DFT results

compound, space group, system, functional, result
Mo₂GaC MAX phase, -, "substitutional Cu impurity at the Ga site, 1 out of 8", LDA, "near-Fermi-level density of states (DOS, window half-width ≈ 0.4 eV) 0.574 states/eV per atom"
TaMo₃Se₈ (tantalum molybdenum selenide), Pm, "two-dimensional crystal, layer count 2", HSE06, "near-Fermi-level density of states (DOS, window half-width ≈ 0.2 eV) 0.263 states/eV per atom"